DFT results

According to PBE0-D3(BJ)//ωB97X-D3(BJ), the gas-phase dissociation Zr(OMe)4(NH3) → Zr(OMe)4 + NH3 (remark: not checked against measurements) has an energy required to break the bond at T = 0 K of 0.50 eV. At the CCSD(T)//ωB97X-D3(BJ) level, the SiClBrI + H channel of gas-phase SiHClBrI dissociation (remark: not checked against measurements) shows an energy required to break the bond at T = 0 K of 3.74 eV. According to CCSD(T)//ωB97X-D3(BJ), the dissociation of gaseous Ir(CO)(NH3) into Ir(CO) and NH3 (remark: not checked against measurements) has an energy required to break the bond at T = 0 K of 1.78 eV. At the r2SCAN-D4//ωB97X-D3(BJ) level, the SnClBr + Br channel of gas-phase SnClBr2 dissociation (remark: not checked against measurements) shows an energy required to break the bond at T = 0 K of 1.59 eV. According to ωB97M-V//ωB97X-D3(BJ), the gas-phase dissociation Bi(vinyl)2 → Bi(vinyl) + C2H3 (remark: not checked against measurements) has an energy required to break the bond at T = 0 K of 2.22 eV. According to B2GP-PLYP-D3(BJ)//ωB97X-D3(BJ), the gas-phase dissociation Mo(C6H6)(CO) → Mo(C6H6) + CO (remark: not checked against measurements) has an energy required to break the bond at T = 0 K of 2.15 eV. According to CCSD(T)//ωB97X-D3(BJ), the gas-phase dissociation SiEt3 → SiEt2 + C2H5 (remark: not checked against measurements) has an energy required to break the bond at T = 0 K of 2.50 eV. According to CCSD(T)//ωB97X-D3(BJ), the gas-phase dissociation AlMe(SMe) → AlMe + SMe (remark: not checked against measurements) has an energy required to break the bond at T = 0 K of 2.28 eV. At the r2SCAN-D4//ωB97X-D3(BJ) level, the fragmentation of FeF into iron and fluorine atoms in the vapor phase (remark: not checked against measurements; a ground state's spin is unsure) shows an energy required to break the bond at T = 0 K of 5.06 eV. According to r2SCAN-D4//ωB97X-D3(BJ), the gas-phase dissociation SeH(OMe) → Se(OMe) + H (remark: not checked against measurements) has an energy required to break the bond at T = 0 K of 2.88 eV. According to PBE0-D3(BJ)//ωB97X-D3(BJ), the gas-phase dissociation Zn(dmae)2 → Zn(dmae) + dmae (dmae: 2-dimethylaminoethoxo) (remark: not checked against measurements) has an energy required to break the bond at T = 0 K of 3.97 eV. According to ωB97M-V//ωB97X-D3(BJ), the gas-phase dissociation GeCp(OH) → GeCp + OH (remark: not checked against measurements) has an energy required to break the bond at T = 0 K of 4.34 eV. According to CCSD(T)//ωB97X-D3(BJ), the gas-phase dissociation SiO2 → SiO + O (remark: not checked against measurements) has an energy required to break the bond at T = 0 K of 4.34 eV. According to PBE0-D3(BJ)//ωB97X-D3(BJ), the dissociation of gaseous SiH(NH2) into SiH and NH2 (remark: not checked against measurements) has an energy required to break the bond at T = 0 K of 4.40 eV. At the ωB97M-V//ωB97X-D3(BJ) level, the gas-phase dissociation TiCl4(PMe3) → TiCl4 + PMe3 (remark: not checked against measurements) shows an energy required to break the bond at T = 0 K of 0.82 eV. At the PBE0-D3(BJ)//ωB97X-D3(BJ) level, the gas-phase dissociation Sn(nBu)Cl3 → Sn(nBu)Cl2 + Cl (remark: not checked against measurements) shows an energy required to break the bond at T = 0 K of 3.72 eV. According to B2GP-PLYP-D3(BJ)//ωB97X-D3(BJ), the gas-phase dissociation W(O)Me2 → W(O)Me + CH3 (remark: not checked against measurements; a ground state's spin is unsure) has an energy required to break the bond at T = 0 K of 3.29 eV. At the ωB97M-V//ωB97X-D3(BJ) level, the gas-phase dissociation BCl2(OiPr) → BCl2 + OiPr (remark: not checked against measurements) shows an energy required to break the bond at T = 0 K of 5.96 eV. According to r2SCAN-D4//ωB97X-D3(BJ), the gas-phase dissociation Mo(NtBu)F → MoF + NtBu (remark: not checked against measurements) has an energy required to break the bond at T = 0 K of 4.71 eV. At the r2SCAN-D4//ωB97X-D3(BJ) level, the WBr3 + Cl channel of gas-phase WClBr3 dissociation (remark: not checked against measurements) shows an energy required to break the bond at T = 0 K of 4.08 eV. According to B2GP-PLYP-D3(BJ)//ωB97X-D3(BJ), the Mo(CO)4 + H channel of gas-phase MoH(CO)4 dissociation (remark: not checked against measurements) has an energy required to break the bond at T = 0 K of 1.51 eV. According to PBE0-D3(BJ)//ωB97X-D3(BJ), the gas-phase dissociation Ru(CO)4(SMe2) → Ru(CO)4 + Me2S (remark: not checked against measurements) has an energy required to break the bond at T = 0 K of 1.14 eV. According to PBE0-D3(BJ)//ωB97X-D3(BJ), the gas-phase dissociation CF2ICF2I → CF2I + CF2I (parent molecule: tetrafluoro-1,2-diiodoethane) (remark: not checked against measurements) has an energy required to break the bond at T = 0 K of 3.40 eV. According to ωB97M-V//ωB97X-D3(BJ), the gas-phase dissociation SiH2Et2 → SiHEt2 + H (remark: not checked against measurements) has an energy required to break the bond at T = 0 K of 4.00 eV. According to B2GP-PLYP-D3(BJ)//ωB97X-D3(BJ), the TiOF + F channel of gas-phase TiOF2 dissociation (remark: not checked against measurements) has an energy required to break the bond at T = 0 K of 6.44 eV. At the ωB97M-V//ωB97X-D3(BJ) level, the ZrCl + I channel of gas-phase ZrClI dissociation (remark: not checked against measurements; a ground state's spin is unsure) shows an energy required to break the bond at T = 0 K of 3.81 eV. At the PBE0-D3(BJ)//ωB97X-D3(BJ) level, the gas-phase dissociation GeH2Et → GeH2 + C2H5 (remark: not checked against measurements) shows an energy required to break the bond at T = 0 K of 2.05 eV. According to PBE0-D3(BJ)//ωB97X-D3(BJ), the gas-phase dissociation SeCl(NHMe) → Se(NHMe) + Cl (remark: not checked against measurements) has an energy required to break the bond at T = 0 K of 2.60 eV. At the ωB97M-V//ωB97X-D3(BJ) level, the gas-phase dissociation Ta(NtBu)F2 → TaF2 + NtBu (remark: not checked against measurements; a ground state's spin is unsure) shows an energy required to break the bond at T = 0 K of 5.94 eV. At the r2SCAN-D4//ωB97X-D3(BJ) level, the gas-phase dissociation TiCpH2 → TiH2 + Cp (remark: not checked against measurements) shows an energy required to break the bond at T = 0 K of 4.02 eV. At the CCSD(T)//ωB97X-D3(BJ) level, the AlCl(PH3) + Cl channel of gas-phase AlCl2(PH3) dissociation (remark: not checked against measurements) shows an energy required to break the bond at T = 0 K of 3.40 eV. According to PBE0-D3(BJ)//ωB97X-D3(BJ), the gas-phase dissociation GeF2Br2 → GeFBr2 + F (remark: not checked against measurements) has an energy required to break the bond at T = 0 K of 4.87 eV.